Calculated properties

We ran DFT-LDA on orthorhombic CsPbBr₃ (Cmcm, #63) (remark: doubtful: it includes the strain energy of another functional's geometry) and found that its formation energy from the elements is -1.52 eV per atom.
When MgCd2HgTe4 (P3m1) (P3m1 order with 30% unlike pairs) is calculated with r2SCAN meta-GGA, the formation energy from the elements is -0.59 eV per atom.
We ran DFT (PBEsol) on tetragonal ZrCrCu (P4/nmm, #129) (remark: not the ground state; doubtful) and found that its formation energy from the elements is 0.16 eV per atom.
We ran r2SCAN meta-GGA on monoclinic Ti₃VMoC₅ (Cm, #8) and found that its formation energy from the elements is -0.78 eV per atom.
We ran r2SCAN meta-GGA on tetragonal MgMn₂Pt₉ (P4/mmm, #123) and found that its formation energy from the elements is -0.57 eV per atom.
We ran DFT-LDA on monoclinic ZrSnS₄ (C2/m, #12) and found that its formation energy from the elements is -1.12 eV per atom.
We ran r2SCAN meta-GGA on orthorhombic Co₆CdHg₂Si₃ (Cmmm, #65) (remark: doubtful: a missing or small moment may come from starting with too little spin, or none) and found that its formation energy from the elements is -0.02 eV per atom.
We ran r2SCAN meta-GGA on tetragonal YSc₄Mn₅ (P4/mmm, #123) (remark: doubtful: it includes the strain energy of another functional's geometry) and found that its formation energy from the elements is 0.08 eV per atom.
We ran r2SCAN+rVV10 on cubic ScNiZnAl (F4̄3m, #216) and found that its formation energy from the elements is -0.51 eV per atom.
When rhombohedral Y₃Co₇Ru₂ (R3̄m, #166) is calculated with r2SCAN meta-GGA, the formation energy from the elements is -0.12 eV per atom.
When cubic V₁₂GeAs₃ (Fm3̄, #202) is calculated with DFT (PBEsol), the formation energy from the elements is -0.48 eV per atom.
We ran optB86b-vdW on monoclinic Ag₂CuAu₉ (C2/m, #12) (remark: doubtful: it includes the strain energy of another functional's geometry) and found that its formation energy from the elements is -0.03 eV per atom.
When trigonal TiReSTe₃ (P3m1, #156) is calculated with r2SCAN+rVV10, the formation energy from the elements is -0.39 eV per atom.
When cubic BaSrScFeO₆ (F4̄3m, #216) is calculated with AM05 (remark: not the ground state; doubtful: it includes the strain energy of another functional's geometry), the formation energy from the elements is -2.71 eV per atom.
When monoclinic BaSe₆ (C2/c, #15) is calculated with DFT (PBEsol), the formation energy from the elements is -0.52 eV per atom.
When MgSnSb2O8 (C2/m) is calculated with DFT-LDA (remark: doubtful: it includes the strain energy of another functional's geometry), the formation energy from the elements is -1.80 eV per atom.